Calculated properties

1. the gas-phase dissociative electron attachment e⁻ + SiPhCl2 → SiPhCl⁻ + Cl: B2GP-PLYP-D3(BJ)//ωB97X-D3(BJ) (remark: not checked against measurements) thermochemical threshold at 0 K 2.13 eV
2. the gas-phase dissociative electron attachment e⁻ + InHF2 → InHF⁻ + F: B2GP-PLYP-D3(BJ)//ωB97X-D3(BJ) (remark: not checked against measurements) thermochemical threshold at 0 K 2.75 eV
3. gas-phase dissociative ionization e⁻ + InMe(NEt2) → In(NEt2)⁺ + CH3 + 2 e⁻: PBE0-D3(BJ)//ωB97X-D3(BJ) (remark: not checked against measurements) thermochemical threshold at 0 K 7.39 eV
4. gas-phase dissociative electron attachment e⁻ + BH2(NEt2) → BH2 + NEt2⁻: PBE0-D3(BJ)//ωB97X-D3(BJ) (remark: not checked against measurements) thermochemical threshold at 0 K 4.87 eV
5. CO⁺ + MnCl(CO) + 2e⁻ fragmentation channel of gas-phase MnCl(CO)2 under electron impact: PBE0-D3(BJ)//ωB97X-D3(BJ) (remark: not checked against measurements) thermochemical threshold at 0 K 14.70 eV
6. ReOF3 + F⁻ channel of DEA to gaseous ReOF4: r2SCAN-D4//ωB97X-D3(BJ) (remark: not checked against measurements) thermochemical threshold at 0 K 1.67 eV
7. electron-induced dipolar dissociation of gaseous VOCl2 into O⁻ and VCl2⁺: B2GP-PLYP-D3(BJ)//ωB97X-D3(BJ) (remark: not checked against measurements) thermochemical threshold at 0 K 13.84 eV
8. gas-phase dissociative ionization e⁻ + n-Si4H10 → Si2H5⁺ + Si2H5 + 2 e⁻, parent molecule: tetrasilane: CCSD(T)//ωB97X-D3(BJ) (remark: not checked against measurements) thermochemical threshold at 0 K 10.79 eV
9. gas-phase dissociative ionization e⁻ + Ga(NMe3) → Ga + NMe3⁺ + 2 e⁻: r2SCAN-D4//ωB97X-D3(BJ) (remark: not checked against measurements) thermochemical threshold at 0 K 8.05 eV
10. gas-phase dissociative electron attachment e⁻ + IrCp(C4H6) → IrCp⁻ + 1,3-C4H6, ligand: butadiene: ωB97M-V//ωB97X-D3(BJ) (remark: not checked against measurements) thermochemical threshold at 0 K 3.56 eV
11. gas-phase ion-pair formation e⁻ + SnCl2(OtBu) → SnCl2⁻ + OtBu⁺ (rearranged) + e⁻: PBE0-D3(BJ)//ωB97X-D3(BJ) (remark: not checked against measurements) thermochemical threshold at 0 K 5.67 eV
12. gas-phase dissociative ionization e⁻ + ZrCl3(NEtMe) → ZrCl3 + NEtMe⁺ (rearranged) + 2 e⁻: r2SCAN-D4//ωB97X-D3(BJ) (remark: not checked against measurements) thermochemical threshold at 0 K 9.07 eV
13. SiCl2I + I⁻ channel of DEA to gaseous SiCl2I2: ωB97M-V//ωB97X-D3(BJ) (remark: not checked against measurements) thermochemical threshold at 0 K 0.04 eV
14. the gas-phase dissociative ionization e⁻ + SnOBr → SnBr + O⁺ + 2 e⁻: ωB97M-V//ωB97X-D3(BJ) (remark: not checked against measurements) thermochemical threshold at 0 K 17.14 eV
15. dissociative ionization of gaseous RuF(NH2) into Ru(NH2) + F⁺ + 2 e⁻ by electron impact: ωB97M-V//ωB97X-D3(BJ) (remark: not checked against measurements) thermochemical threshold at 0 K 22.37 eV
16. gas-phase dissociative ionization e⁻ + GaMe(PH3) → Ga(PH3)⁺ + CH3 + 2 e⁻: PBE0-D3(BJ)//ωB97X-D3(BJ) (remark: not checked against measurements) thermochemical threshold at 0 K 7.85 eV
17. ion-pair dissociation of gaseous NiO into Ni⁺ and O⁻ by electron impact: B2GP-PLYP-D3(BJ)//ωB97X-D3(BJ) (remark: not checked against measurements; the double hybrid and the other functionals disagree; spin-contaminated) thermochemical threshold at 0 K 8.94 eV
18. gas-phase dissociative electron attachment e⁻ + Ir(MeCp)2 → Ir(MeCp) + MeCp⁻: PBE0-D3(BJ)//ωB97X-D3(BJ) (remark: not checked against measurements) thermochemical threshold at 0 K 3.06 eV
19. gas-phase dissociative ionization e⁻ + Zr(NH2)3(NMe2) → Zr(NH2)2(NMe2)⁺ + NH2 + 2 e⁻: r2SCAN-D4//ωB97X-D3(BJ) (remark: not checked against measurements) thermochemical threshold at 0 K 9.52 eV
20. gas-phase dissociative electron attachment e⁻ + InMe(OSiH3) → In(OSiH3) + CH3⁻: ωB97M-V//ωB97X-D3(BJ) (remark: not checked against measurements) thermochemical threshold at 0 K 0.50 eV
21. dissociative attachment process e + SiF2Br2 → Br + SiF2Br⁻ in the gas phase: CCSD(T)//ωB97X-D3(BJ) (remark: not checked against measurements) thermochemical threshold at 0 K 1.33 eV
22. electron-impact cracking of MoBr5 gas to MoBr4⁺ + Br + 2e⁻: B2GP-PLYP-D3(BJ)//ωB97X-D3(BJ) (remark: not checked against measurements) thermochemical threshold at 0 K 9.65 eV
23. gas-phase dissociative ionization e⁻ + SiMe2I → SiMeI + CH3⁺ + 2 e⁻: ωB97M-V//ωB97X-D3(BJ) (remark: not checked against measurements) thermochemical threshold at 0 K 12.05 eV
24. the gas-phase dissociative electron attachment e⁻ + RhMeF2 → RhMeF⁻ + F: CCSD(T)//ωB97X-D3(BJ) (remark: not checked against measurements) thermochemical threshold at 0 K 1.98 eV